DFT results

Fm-3m LaBi(100) on I-4 Cu2ZnSnS4(100) / r2SCAN+rVV10 (remark: this method failed a lab check: work of separation) / work of separation 1.06 J/m²